r2SCAN+rVV10 gives a gain peak (mostly the umbrella of CH3 bonded to Si) in the infrared difference spectrum (after less before, reacting groups only, field normal to the surface, 20 cm-1 line width) of the step O-H* + HfCl4 → O-HfCl3* + HCl on α-cristobalite SiO2(101) with 2.4 OSiMe3 and 2.4 OH per nm² (1.6 nm² cell) (remark: not checked against measurements; one of several forms of this termination; the product may have lower forms) an IR intensity gain per cell, expressed as a single line of equal peak height of 12 km/mol.